Computed values

Calculations on Mo on C's site in 4H-SiC [P63mc] (4H polytype, hexagonal (h) C site, charge +2, Mo relaxed off the site, like an interstitial beside a vacancy, no free-carrier scattering, 1e20 defects/cm³, averaged over directions) with r2SCAN + T-matrix and Boltzmann transport (remark: this method missed its lab check on dopants that give free carriers; the defect's scattering is probably a little low) yield a phonon thermal conductivity at 300 K with mean free paths limited to 20 nm by boundary scattering of 20.2 W m-1 K-1, a phonon thermal conductivity at 300 K with mean free paths limited to 100 nm by boundary scattering of 35.7 W m-1 K-1 and a phonon thermal conductivity at 300 K with mean free paths limited to 1000 nm by boundary scattering of 54.5 W m-1 K-1.